Computed values

Formula  Symmetry  Theory  Remark  Mean electron mass [m_e]
CaPbZr2O6  Pmm2, No. 25  GGA-PBE  doubtful  0.91
GaBP2  R3m, No. 160  GGA-PBE  -  0.32